Q: What does r2SCAN+D3(BJ) give for trigonal Ti3S2Se4 in P3m1, no. 156 (remark: without LO-TO splitting)?
A: The highest-frequency Γ mode without LO–TO splitting is 366 cm-1.

Task: estimate the HISS result for hexagonal ordered Ba0.75Sr0.25 in P-6m2, no. 187 (remark: without LO-TO splitting).
Answer: highest-frequency Γ mode without LO–TO splitting 75 cm-1